formula & symmetry & case & method & remark & result \\
\hline
tetragonal AlGaRu$_4$Sc$_2$ & P4/mmm & cadmium replacing gallium (CdGa), 1 in 4 & DFT-HSE06 & - & energy of substitution 2.2 eV \\
Sr4Sn2Bi5 & P2/m & (001) surface, 9.9 Å film & MS0 & doubtful: it includes the strain energy of another functional's geometry & E$_{surf}$ 0.5 J m-2 \\